crystal & symmetry & functional & result \\
\hline
NiPdZn₄ & C2/m & DFT (r2SCAN) & average Bader charge of Ni -0.25 e; average Bader charge of Pd -0.65 e; average Bader charge of Zn 0.23 e \\
H₄RaZn & Pnma & DFT (r2SCAN) & average Bader charge of Ra 1.55 e; average Bader charge of Zn 0.63 e; average Bader charge of H -0.55 e \\
O₄Sr₃Zn & Cmmm & DFT (r2SCAN) & average Bader charge of Sr 1.53 e; average Bader charge of Zn 1.18 e; average Bader charge of O -1.44 e \\
F₆GePu & R-3m & r2SCAN+U & average Bader charge of Pu 2.75 e; average Bader charge of Ge 1.68 e; average Bader charge of F -0.74 e \\